At the HSE06 hybrid DFT level, BaCu₂S₄Si (space group #152) shows a net moment of 0.00 μB/atom.
According to r2SCAN meta-GGA, Ga₄Li₅ (space group #164) has a net moment of 0.00 μB/atom.
According to r2SCAN meta-GGA, scandium orthotantalate (ScTaO₄) (space group #12) has a net moment of 0.00 μB/atom.
According to r2SCAN meta-GGA, Ni₆TlY₁₂ (space group #204) (remark: the magnetic order is undecided) has a net moment of 0.11 μB/atom.